A Ga atom (neighbours O at 1.81, 1.82, 1.87 and 1.93 Å; nearest metal Ga at 2.91 Å; 3.95 Å from the defect) at an O vacancy (charge +2; the missing O was bonded to 4 In; nearest metals In at 2.1 Å, In at 2.2 Å, In at 2.5 Å, In at 2.7 Å and Ga at 3.7 Å) in non-crystalline In-Ga oxide of metal composition In:Ga = 1:1 was studied in LAK ΔSCF on r²SCAN geometries (remark: not checked against measurements; a learned potential made the glass; without the cell's charged background, about 0.2 eV higher per unit of positive charge), where its Ga 2p XPS binding energy shift vs. the mean over Ga atoms in the defect-free film equals -0.11 eV. Within LAK with a full core hole on r²SCAN geometries, the mean spectrum of 8 random O atoms in amorphous In-Zn oxide (In:Zn = 1:1) (defect-free, quenched sample 1, 1 eV broadening, energy scale calibrated to ZnO's measured peak) (remark: such values missed their lab check; a learned potential made the glass) is found to have an O K-edge onset energy (σ = 0.25 Mb) of 531.36 eV, a normalized first moment of the O K-edge XAS spectrum over 528–548 eV of 538.32 eV, an energy position of peak 1 of 2 in the O K-edge X-ray absorption near-edge structure of 533.4 eV and an energy of the 2nd of 2 maxima in the oxygen K-edge X-ray absorption spectrum of 538.1 eV. Within HSE, a substitutional Sn impurity at the Al site in α-aluminum(III) oxide (spin-1/2 center with charge 0 and roughly C3 symmetry) (remark: this charge is never the stable one) is found to have a total spin population on the Al atoms of 0.01 electrons, a total spin population on the O atoms of 0.59 electrons and a total spin population on the Sn atoms of 0.40 electrons. gaseous n-C3F7I (name: heptafluoro-1-iodopropane) was studied in B2GP-PLYP-D3(BJ)//ωB97X-D3(BJ) (remark: not checked against measurements; spin-contaminated), where its anion vertical detachment energy equals 3.07 eV. the reaction Al(CH3CH(CH2)CH3)(acac)* → Al(acac)* + CH3CH(CH2)CH3* on Al/Co-terminated CoAl(110) (acac: acetylacetonate) was studied in harmonic transition-state theory on RPBE//rev-vdW-DF2 (remark: an earlier saddle may be higher), where its log₁₀(k_−1/s⁻¹), reverse step, per site with θ = 1 for each reacting adsorbate, T = 300 °C equals 5.5. Within a mean-field microkinetic model on optB88-vdW//rev-vdW-DF2 (worse than guessing on published processes), AB-type Rh-on-Rh(111) thermal ALD (A = Rh(acac)3, B = Si2H6) (doses: 10 Pa for 2 s then 100 Pa for 10 s, with 5 s purges, acac: acetylacetonate) (remark: this model missed its lab check; the model has no sink for the precursor's carbon, so any that stays limits growth; no growth of Rh, with solid Si favoured; that may be false, as this functional puts deposition too far uphill) is found to have a net Rh growth per cycle at 200 °C of 0.00 atoms/nm², a net Rh growth per cycle at 300 °C of 0.00 atoms/nm² and a net Rh growth per cycle at 400 °C of 0.00 atoms/nm². Within ωB97M-V//ωB97X-D3(BJ), gaseous SnH2I2 (name: dihydridodiiodotin) is found to have an energy of the optimised cation relative to the vertically ionised molecule of -0.63 eV and a ΔE_relax (anion, neutral geometry → anion geometry) of -1.39 eV. body-centered cubic W(100) with one adsorbed Si atom in each surface cell (slab supercell with a 161 Å² surface area per side) was studied in PBEsol + Boltzmann transport (remark: the same calculation in r2SCAN missed its lab check; the bare face reconstructs in this cell), where its non-specularity 1 − p of electron scattering (0 if specular) equals 0.663, its thickness-normalised excess resistivity Δρ·d for one surface of a thick film equals 11.48 μΩ cm nm, its diffuse scattering cross section per defect equals 29.7 Å² and its added resistivity × thickness versus the clean surface, scaled to one defect per nm² equals 5.13 μΩ cm nm.